Simulation summary

crystal	space group	case	theory	remark	defect formation energy at mid-gap [eV]
CuGaTeSe	Cc, No. 9	F(Te), at the allowed chemical potentials that minimize its formation energy	r2SCAN+rVV10 with HSE06 band edges	-	2.11
CdZn2S3	Cc	S vacancy, site 4a at 0.14 0.26 0.87, in the growth that favours it most	r2SCAN with HSE06 band edges	further charges may be stable	1.80